Simulation summary

Calculations on a pair made of an O-for-F substitution and an Y-for-Ca substitution (O_F–Y_Ca) in CaF2 [Fm-3m] (charge 0, C3v symmetry, atom: the defect's O, with 1 Y, 3 Ca and 6 F as neighbours) with r2SCAN meta-GGA yield a largest eigenvalue of the on-site force-constant matrix (all other atoms held fixed) of 15.8 eV/Å², a self-force constant along the middle principal axis with the rest of the lattice frozen of 8.82 eV/Å² and a lowest eigenvalue of the single-atom Hessian (all other atoms frozen) of 8.71 eV/Å².
With r2SCAN meta-GGA, we obtain for a pair made of the H interstitial and the H interstitial (H_i–H_i) in rhombohedral LaAlO3 (charge +2, Ci symmetry, atom: the other of the defect's two H, with 1 O and 2 La as neighbours) a largest eigenvalue of the on-site force-constant matrix (all other atoms held fixed) of 40.8 eV/Å², a self-force constant along the middle principal axis with the rest of the lattice frozen of 4.75 eV/Å², a lowest eigenvalue of the single-atom Hessian (all other atoms frozen) of 1.84 eV/Å² and a ΔZPE (H − D, harmonic approximation) of 90 meV.